DFT results

| Compound | Space group | System | Functional | Remark | Result | observed |
|---|---|---|---|---|---|---|
| Al6NbTi | Cmme, orthorhombic | at 8 GPa | r2SCAN meta-GGA | doubtful | RI at 589 nm 4.609 | - |
| Au3Mo | Pmmn, orthorhombic | - | DFT (PBEsol) | doubtful | RI at 589 nm 3.517; RI at 193 nm 1.358; 193 nm extinction coefficient 2.197 | - |
| MoTaN | P4/nmm, tetragonal | - | DFT (PBEsol) | - | RI at 589 nm 3.529; RI at 193 nm 1.458 | - |
| NbTaZr | P3m1, trigonal | -3.6% biaxial strain in the (0001) plane | r2SCAN meta-GGA | doubtful: two programs disagree under PBEsol | RI at 589 nm 2.272 | - |
| CoN | F-43m, cubic | - | DFT (PBEsol) | doubtful: two programs disagree under PBEsol | RI at 589 nm 2.394; 193 nm extinction coefficient 1.631 | - |
| B2 RuTi | Pm-3m, cubic | -1.5% uniaxial strain along [111] | DFT (PBEsol) | doubtful: two programs disagree under PBEsol | RI at 589 nm 5.665; 193 nm extinction coefficient 2.886 | - |
| Rh6NdGe4 | P-6m2, hexagonal | at 16 GPa | SG4 | doubtful | RI at 589 nm 3.508; 589 nm extinction coefficient 3.094 | - |
| YAu2SnAl | P4/nmm | - | DFT (PBEsol) | - | RI at 589 nm 3.125; 193 nm extinction coefficient 1.807 | - |
| TaNbRh6 | P4/mmm | -4.5% biaxial strain in the (001) plane | MS1 | doubtful | RI at 589 nm 5.288 | - |
| Al2In4Sb3As3 | P-4m2, tetragonal | +2.4% biaxial strain in the (001) plane | M08-HX | doubtful | RI at 589 nm 2.962; 589 nm extinction coefficient 0.000 | - |
| V4BaO6 | P4/mmm, tetragonal | - | r2SCAN meta-GGA | - | RI at 589 nm 2.469; RI at 193 nm 1.737; 193 nm extinction coefficient 0.971 | - |
| epsilon-Fe2N-type W2C | - | - | r2SCAN meta-GGA | - | RI at 589 nm 3.359; RI at 193 nm 2.212 | - |
| FeV3Hf2 | R-3m, rhombohedral | - | DFT (PBEsol) | doubtful: two programs disagree under PBEsol | RI at 589 nm 2.824; 589 nm extinction coefficient 4.044; 193 nm extinction coefficient 2.087 | - |
| LaTeO | Cmce | - | r2SCAN+rVV10 | doubtful | RI at 589 nm 3.165; 589 nm extinction coefficient 1.680 | - |
| Pb3CdSe4 | Amm2 | at 4 GPa | M08-SO | doubtful | RI at 589 nm 3.496; 589 nm extinction coefficient 0.000 | - |
| Sn5AuCo4 | P4/mmm, tetragonal | - | DFT (PBEsol) | doubtful: two programs disagree under PBEsol | RI at 589 nm 2.721; 589 nm extinction coefficient 3.241; 193 nm extinction coefficient 2.711 | - |
| SnK2SeTe | P2_1/m, monoclinic | - | r2SCAN50 | - | RI at 589 nm 2.327; 589 nm extinction coefficient 0.000; RI at 193 nm 2.033; 193 nm extinction coefficient 1.113 | - |
| WZr2Si2 | P4/mbm, tetragonal | +2.4% biaxial strain in the (001) plane | r2SCAN meta-GGA | doubtful | RI at 589 nm 3.526 | - |
| La6IrO12 | R-3 | - | DFT (PBEsol) | - | RI at 589 nm 1.945; RI at 193 nm 2.395; 193 nm extinction coefficient 1.012 | - |
| Al8Pt3Pd | Pm-3m, cubic | - | DFT (PBEsol) | doubtful | RI at 589 nm 0.544; RI at 193 nm 1.175 | - |
| Na2SnSeTe | P21/m | - | r2SCAN50 | - | RI at 589 nm 2.497; 589 nm extinction coefficient 0.000; RI at 193 nm 1.746; 193 nm extinction coefficient 1.254 | - |
| Mn6BSi2 | P-62m, hexagonal | spins ferromagnetic | r2SCAN meta-GGA | - | RI at 589 nm 3.081; RI at 193 nm 1.883; 193 nm extinction coefficient 2.220 | - |
| SnRb2SeTe | P2_1/m, monoclinic | - | DFT (PBEsol) | - | RI at 589 nm 2.529; 589 nm extinction coefficient 0.657; RI at 193 nm 1.281; 193 nm extinction coefficient 1.314 | - |
| InB3NP3 | Pm, monoclinic | at 6 GPa | r2SCAN meta-GGA | doubtful | RI at 589 nm 2.978; 589 nm extinction coefficient 1.470 | - |
| HgCaGe | Pnma, orthorhombic | - | DFT (PBEsol) | doubtful | RI at 589 nm 4.146; 589 nm extinction coefficient 3.857 | - |
| Pt5Ta3 | Cmmm, orthorhombic | - | DFT (PBEsol) | doubtful | RI at 589 nm 3.752; 589 nm extinction coefficient 3.725; RI at 193 nm 1.671; 193 nm extinction coefficient 2.364 | - |
| Mn3Nb5 | P4/mmm, tetragonal | - | DFT (PBEsol) | doubtful | RI at 589 nm 4.338; 589 nm extinction coefficient 5.041 | - |
| WC | F-43m | - | r2SCAN meta-GGA | - | RI at 589 nm 3.324; RI at 193 nm 1.458; 193 nm extinction coefficient 2.558 | - |
| GeSe | I4/mmm, tetragonal | - | r2SCAN+rVV10 | doubtful | RI at 589 nm 5.874 | GeSe (Pnma): refractive index = 4.25 (at 589 nm) |
| AlAu6 | R-3, rhombohedral | - | mBEEF | doubtful | RI at 589 nm 1.267 | - |
| SnMgTe2 | P4/nmm, tetragonal | - | DFT (PBEsol) | doubtful | RI at 589 nm 4.014 | - |
| Nb3CuFe2 | P4/mmm | - | r2SCAN meta-GGA | doubtful: two programs disagree under PBEsol | RI at 589 nm 3.086; 589 nm extinction coefficient 3.379; 193 nm extinction coefficient 2.547 | - |